formula; symmetry; system; functional; remark; result
hexagonal W2MoSe2Te4; P-6m2, no. 187; neutral Se-on-Te antisite defect (Se_{Te}) (site 1 of 2), 36-atom supercell, elemental reference states; rVV10; -; formation enthalpy -0.73 eV
RuNi3Al4; Cmmm; Co substituting for Ru, 1 in 4; HSE; -; mean density of states in a window of roughly ±0.4 eV centred on EF 0.299 states/eV per atom
monoclinic In3GaTe2Se2; Pm, no. 6; -; DFT-LDA; doubtful: it includes the strain energy of another functional's geometry; formation energy referenced to the R3m phases of In3GaSe4 and In3GaTe4 8.464 meV/atom
(001)-oriented orthorhombic NbNiSi surface; Pnma, no. 62; t_film = 10.5 Å; SG4; doubtful: it includes the strain energy of another functional's geometry; surface energy γ 3.12 J m⁻²
monoclinic Al5P3As2; C2, no. 5; -; DFT-LDA; -; direction-averaged hole mass mh (harmonic mean) 0.298 m₀
CdHg2Zn3S6; P3m1; neutral Cd interstitial, 48-atom cell; GGA-PBEsol; -; calculated energy gap between occupied and unoccupied states 0.110 eV
monoclinic Pb3S2Se; P21/m, no. 11; -; MGGAC; doubtful; direction-averaged hole mass mh (harmonic mean) 0.157 m₀
(100)-oriented tetragonal PrCoGe3 surface; I4mm, no. 107; t_film = 4.2 Å; PBEsol+SOC; doubtful; E_vac − EF 4.35 eV
monoclinic GeSiCSn; Cm, no. 8; substitutional In impurity at the Ge site (In_{Ge}) (site 1 of 3), 1 out of 6; r²SCAN; -; substitution energy E_sub 1.33 eV
tetragonal Pd2Ge; I4/mmm, no. 139; neutral Pd monovacancy (V_{Pd}), 24-atom cell, Pd-rich growth conditions; HSE; doubtful: it includes the strain energy of another functional's geometry; formation enthalpy 1.83 eV
12R-Ba4ZrRu3O12; -; -; r²SCAN; -; net magnetization 0.20 Bohr magnetons per atom
orthorhombic SiTe; Cmc21, no. 36; -; r2SCAN+D3(BJ); -; average volume per atom 28.7 Å^3/atom
orthorhombic Ag2FeSnSe4; Pmn21, no. 31; substitutional Sb impurity at the Sn site (Sb_{Sn}), 1 out of 4; HSE; -; "calculated widest DOS gap near the Fermi level EF 0.315 eV; calculated energy gap between occupied and unoccupied states 0.288 eV; net spin magnetization integrated over the cell 1 μB; largest local spin magnetic moment μ_spin 3.595 μB"
HfNi3Zn2; P-3m1; (10-10) surface, 3.6 Å film; GGA-PBEsol; -; E_vac − EF 3.62 eV
monoclinic Zn4SnPbGe2As8; C2, no. 5; -; HSE; -; calculated Eg 0.62 eV
tetradymite-type Bi2Se2Te; -; substitutional Ge impurity at the Se site (Ge_{Se}), 1 out of 14; r2SCAN+D3(BJ); -; substitution energy E_sub 2.26 eV